Q: What does RPBE give for diffusion of the pair of substitutional Mo and a vacancy on Al sites along the (112)[1-10] symmetric tilt grain boundary in θ-CuAl2 (remark: not checked against measurements; the defect's lowest form includes an antisite, and might come apart)?
A: The segregation energy from the same defect in bulk CuAl2 (negative if bound) is -1.09 eV.